First-principles data

With r²SCAN-D4//ωB97X-D3(BJ), we obtain for the gas-phase ion-pair formation e⁻ + Ru(PhEt) → Ru⁻ + PhEt⁺ + e⁻ (PhEt: ethylbenzene) (remark: not checked against measurements; an atom's spin-orbit lowering may be too small) a minimum energy thermochemically required for the reaction at 0 K of 9.53 eV. With ωB97M-V/SMD//B3LYP-D4, we obtain for TS1 (aqueous Sc–O cleavage by HF2⁻, Sc(OH)2(H2O)-OSc(OH)2(H2O) cluster model of Sc2O3) (3 further explicit waters, etchant at 1 mol/L, a path on which the metal first binds the new group; at this point: Sc-F forms) a Wiberg bond index (WBI) for the Sc-O bond to the departing group of 0.46, an IAO charge on the central Sc atom of 1.38 e, a leaving-oxygen IAO charge of -0.85 e and a Wiberg index of the developing Sc···F bond of 0.13. Calculations on gaseous Rh(allyl)⁻ (doublet, anion of: (allyl)rhodium) with ωB97X-D3(BJ) (remark: more diffuse functions might bind the anion more) yield a Hirshfeld charge on Rh of -0.50 e, a Hirshfeld charge of the allyl group of -0.49 e, an unpaired spin population on rhodium from Hirshfeld analysis of 0.91 and a Hirshfeld spin population on the allyl ligand of 0.08. Calculations on an O atom (bonded to 2 In and 1 Ga; 3.62 Å from the defect) at interstitial H (charge -1; as H on metal; nearest metals Zn at 1.8 Å, In at 1.8 Å, In at 2.8 Å, Ga at 2.9 Å and In at 3.0 Å) in amorphous phase of In-Ga-Zn-O with 4:1:1 cation stoichiometry with LAK on r²SCAN geometries (remark: such values missed their lab check; a learned potential made the glass; usually not the lowest form at this charge) yield a nuclear quadrupole coupling constant C_Q of ¹⁷O of 4.66 MHz. With RPBE ΔSCF on r²SCAN+rVV10 geometries, we obtain for a C atom (in C5MoO5; bonded to O and Mo, and to Mo of the surface) of reacted Mo(CO)6 (split into C5MoO5 (on Mo and O) and CO (on Mo)) on p(2×1)-O/Mo(110) (0.5 ML, threefold hollow) (0.89 nm⁻² coverage) (remark: not checked against measurements; other products may be lower) a C 1s core-level shift (work function of the adsorbate-free surface added) with respect to C bound to O and Mo in gaseous molybdenum hexacarbonyl of -2.62 eV. With transition-state theory on ωB97M-V//r²SCAN+rVV10, we obtain for the reaction Hf(NMe2)4 → HfC8H24N4(H)* (in which the surface's O-H bond parts, with what it took from the surface in brackets; Hf(NMe2)4 = tetrakis(dimethylamido)hafnium) at a full inhibitor layer of ethanol (bound by EtOH + OH* → C2H5O* + H2O; 5.9 per nm²) on amorphous HfO2 surface with an OH density of 6.7 nm⁻² (at a gas pressure of 10 Pa, in a 1.19 nm² simulation cell) (remark: not checked against measurements; one patch of a glass that a learned potential made; with estimated vibrations) a log10 of the forward rate constant from the adsorbed state (s⁻¹) at 250 °C of -12.6. Calculations on CF3⁻ loss from Si(CF3)Cl3⁻ to form SiCl3 in the gas phase with ωB97M-V//ωB97X-D3(BJ) (remark: not checked against measurements) yield a 0 K dissociation energy of 2.73 eV. Calculations on an In atom (neighbours O at 2.09, 2.10, 2.12, 2.15 and 2.20 Å; nearest metal Zn at 2.87 Å; 2.54 Å from the defect) at interstitial H (charge 0; as H on metal; nearest metals Zn at 2.2 Å, In at 2.5 Å, In at 2.6 Å, In at 2.9 Å and Zn at 3.0 Å) in amorphous indium zinc oxide with an atomic In:Zn ratio of 1:2 with DFT-r2SCAN (remark: a learned potential made the glass; the structure isn't a minimum in HSE06; this method's Ga and In couplings were 30 to 70% too small in two measured radicals; the isotropic part lacks core polarization; this form is never the stable one in HSE06) yield an A_iso(¹¹⁵In) of -110 MHz, an A_min(¹¹⁵In) (hyperfine principal value of smallest magnitude) of -107 MHz, a ¹¹⁵In A-tensor principal value (middle by absolute value) of -111 MHz and a ¹¹⁵In HFCC (largest-magnitude principal component) of -113 MHz. Calculations on the reaction Ga* + 3 F* + 3 Hacac(g) → Ga vacancy + Ga(acac)3(g) + 3 HF(g) at a top Ga atom (originally bonded to 3 F and 2 O) on fluorinated β-Ga2O3(010) with 11.6 F/nm² (1.37 nm² surface cell) with RPBE//r²SCAN+rVV10 (remark: r2SCAN+rVV10 missed its lab check on which materials etch; the surface is metastable, as it has a lower form) yield an overall reaction energy, normalized per atom removed of 2.05 eV. Calculations on Ir_i in silicon (spin state with total moment 0 μB for defect charge +1 and 1 μB for defect charge 0) with DFT-HSE06 (remark: the spin is unsure; such energies were too low in their lab check) yield a vertical emission energy for recombination of a conduction band electron with the defect in charge state +1 of 0.72 eV, a vertical photoionization energy for electron emission from charge state 0 of 0.95 eV, a vertical emission energy for radiative hole capture at charge state 0 of 0.19 eV and an E_opt (vertical), hole photoionization to the valence band from charge +1 of 0.42 eV. With DFT-r2SCAN, we obtain for V_OH defect (one H inside an O vacancy) in a-In-Ga-Zn-O with In:Ga:Zn = 2:1:1 (charge +1, with H bonded to Ga at 1.64 Å, In at 2.08 Å, Zn at 2.25 Å, and 2.58 Å from the nearest O) (remark: a learned potential made the glass; this method's wavenumbers just missed their lab check) a highest harmonic vibrational frequency of H of 1660 cm⁻¹ and a net charge on H by Bader partitioning of -0.47 e. With rev-vdW-DF2, we obtain for solid Sn(C5H8NS2)(Me)2Cl (C5H8NS2 has SMILES S=C([S-])N1CCCC1) (P-1 molecular crystal with 2 formula units in the primitive unit cell) a shortest intermolecular tin–chlorine contact distance of 3.84 Å. With rev-vdW-DF2//r²SCAN+rVV10, we obtain for the etch step (*N)2(*NH)SiCl + HF(g) + H2O(g) → (*N)2(*NH)SiF + HCl(g) + H2O(g) (HF replacing Cl, with H2O as the proton's relay) on NH2/NH-terminated β-Si3N4(0001) (6.0 NH2/nm², 6.0 NH/nm²) (1.50 nm² surface cell) (remark: r2SCAN+rVV10 missed its lab check on barriers) an intrinsic activation barrier (referenced to the adsorbed reactants) of 1.52 eV, a transition-state energy relative to the separated reactants of 0.43 eV and a reverse barrier height measured from the adsorbed product state of 1.65 eV. Calculations on a Hf atom (bonded to 6 O at 1.97 to 2.33 Å and 1 N at 2.54 Å; 2.5 Å into the amorphous HfO2 from the electrode's outer plane) in a stack of sandwich of non-crystalline HfO2 between TiN(001) slabs (oxygen content raised by 5.2 atoms per nm²) with DFT-r2SCAN (remark: one small model of the interface; the stack has a lower, rebuilt form) yield a Hf Bader charge (ground state) of 2.65 e and an electron gain on the core-hole atom in bands within about 1 eV of the Fermi level of 0.08. Calculations on wurtzite-structure GaN containing 12.5 at.% beryllium and 12.5 at.% hafnium relative to total cations (cell and ions relaxed to zero stress, single Ga36Be6Hf6N48 SQS cell) with DFT-PBEsol (remark: not checked against measurements) yield an a of 3.199 Å and a unit-cell parameter c of 5.108 Å. With ωB97X-D3(BJ), we obtain for gaseous CrO2⁻ (quartet, anion of: chromium dioxide) a Hirshfeld charge on Cr of 0.21 e, a Hirshfeld partial charge on each oxygen atom of -0.61 e, an unpaired spin population on chromium from Hirshfeld analysis of 3.17 and a Hirshfeld spin population on each O atom of -0.08. Calculations on the product complex of the gas-phase ligand exchange AlH(CH3)2 + Al(C2H5)3 → Al(C2H5)(CH3)2 + AlH(C2H5)2 (singlet) with PW6B95-D3(BJ)//ωB97X-D3(BJ) (remark: not checked against measurements) yield a ΔH_298 with respect to the isolated reactants of -125.8 kJ mol⁻¹. Calculations on the reaction SiMe3Cl → SiMe3* + Cl* (SiMe3Cl = chlorotrimethylsilane) on amorphous Al2O3 surface with an OH density of 7.2 nm⁻² (1.11 nm² supercell) with HSE06-D3(BJ)//r²SCAN+rVV10 (remark: not checked against measurements; one patch of a glass that a learned potential made; the slab has a lower form) yield a reaction energy from the separated reactants to the adsorbed products of -0.55 eV. Calculations on O_As-Va_Ga in gallium(III) arsenide (charge -1, spin 1/2, about Cs symmetry, nucleus: As with 4 Ga at 2.45 to 2.47 Å, 4.16 Å from the atom with the most spin, mean of 2 alike, the lower in isotropic coupling's size of 2 such) with DD-PBE0 on HSE06 geometries (remark: rough, as it's sensitive to the k-mesh) yield a C_Q(⁷⁵As) of 9.36 MHz. Calculations on one Y atom on free-standing monolayer 1T-SnS2 with one S vacancy in the upper face (at the transition state for passing through) with r²SCAN+rVV10 yield a z − z_mid, with z_mid the mid-plane of the sheet of -2.77 Å, an electrons lost by Y according to Bader charge analysis of 1.94 e, a Hirshfeld magnetic moment of Y of 0.03 Bohr magnetons, a net spin moment of 1 Bohr magnetons, a minimum Y–S separation of 2.53 Å and a minimum Y–Sn separation of 3.13 Å. With optB88-vdW//rev-vdW-DF2, we obtain for the elementary step H2* → 2H* on Ru(0001) in the presence of 2.0 CH2CHCHCH2* per nm² (surface cell area 1.02 nm²) (remark: the same calculation in rev-vdW-DF2 missed its lab check on clean surfaces' barriers; an adsorbed state may be short-lived) an E_a from the adsorbed reactant of 0.05 eV. Calculations on the transition state of the first step in aqueous-phase Mo-O cleavage of the MoO3 model compound MoO2(OH)-OMoO2OH by HF plus H3O⁺ (3 further explicit waters, etchant at 1 mol/L, its parts already together, a path on which the metal first binds the new group; at this point: Mo-F forms and H transfer) with B3LYP-D4/C-PCM yield a molybdenum–oxygen separation along the bond to the leaving group of 1.872 Å, a modulus of the imaginary frequency ω_i of 68 cm⁻¹, a Mo···F distance for the bond being formed of 3.219 Å and an attack angle relative to the bond to the leaving group of 72 degrees. Calculations on In on Ga's site in zinc-blende GaSb (space group F-43m) (neutral) with DFT-PBEsol (remark: the host's gap nearly or wholly closes in this functional) yield a diagonal element of the isotropic on-site force-constant matrix of In of 7.7 eV/Å². With PBEsol ΔSCF on r²SCAN+rVV10 geometries, we obtain for a surface Ti atom (bonded to 5 N, and to 2 C of the adsorbate; 0.1 Å below the adsorbate-free surface's top heavy atom; one of 2 alike) beside intact adsorbed pyridine on clean (100)-oriented TiN surface (0.86 nm⁻² coverage) (remark: its lab check passed, but had no case like this) a Ti 2p3/2 CLS relative to the substrate component of 0.08 eV.